Calculations on monoclinic Ti2SnO5 (P2_1/m, #11) with r2SCAN yield a modulus of elasticity in shear of 34 GPa and a tensile modulus of 80 GPa.